Computed values

We ran r2SCAN+rVV10 on a surface Rh atom (bonded to 9 Rh, and to N of the adsorbate; 0.1 Å above the adsorbate-free surface's top heavy atom; one of 3 alike) beside the adsorbed product of the step NMe2* → NMe* + CH3* (earlier: NMe2 is adsorbed alone) on adsorbate-free Rh(111) (coverage 1.01 per nm²) (remark: the product may have lower forms) and found that its smallest bonded Rh–Rh distance is 2.65 Å, its largest bond length d(Rh–Rh) is 2.77 Å and its Rh(surface)-N(adsorbate) bond distance is 1.97 Å.